WC gives hexagonal MnAl6Ge2 (space group P-62m, hexagonal) (keeping the MnAl6Si2 lattice) a density of states within about 0.2 eV of the Fermi energy of 0.353 states/eV per atom.
r2SCAN gives hexagonal yttrium heptatantalate (space group P-6c2, hexagonal) (under biaxial strain of +1% in the (0001) plane) a static dielectric constant of 42.5.